| Crystal | System | Method | Remark | Result |
|---|---|---|---|---|
| Na-Ga co-doped wurtzite ZnO with 25% Na and 25% Ga on the cation sites | zero stress, single Zn24Na12Ga12O48 SQS, monodomain state | r²SCAN | not checked against measurements; the gap is narrow, which makes responses unsure | piezoelectric constant e33 1.19 C/m²; piezoelectric constant e31 -0.49 C/m²; piezoelectric constant e15 -0.40 C/m²; piezoelectric constant e31,f of a clamped film -1.12 C/m² |
| Ru_6 on clean GaN(10-10) | not reacted with the substrate | GGA-PBEsol | the same calculation in r2SCAN+rVV10 missed its lab check; a larger cell may hold a lower, longer shape; the flat form isn't level | energy of the heaped or upright form less the flat-lying form 0.26 eV |
| gas-phase abstraction Ni(EtCp)2 + H → Ni(cyclo[C(CHCH3)CHCHCHCH])(EtCp) + H2 | - | transition-state theory with Eckart tunneling on ωB97M-V//ωB97X-D3(BJ) | not checked against measurements | log10 of the rate constant in cm³ molecule⁻¹ s⁻¹ (100 °C, high-pressure limit) -19.8; log10 of the rate constant in cm³ molecule⁻¹ s⁻¹ (200 °C, high-pressure limit) -18.1; log10 of the rate constant in cm³ molecule⁻¹ s⁻¹ (300 °C, high-pressure limit) -16.9; log10 of the rate constant in cm³ molecule⁻¹ s⁻¹ (400 °C, high-pressure limit) -16.1 |
| the reaction CH3CH2CHC* → CH3CHCHC* + H* on W(110) | - | rev-vdW-DF2 | this method missed its lab check | activation barrier from the adsorbed reactant 0.32 eV |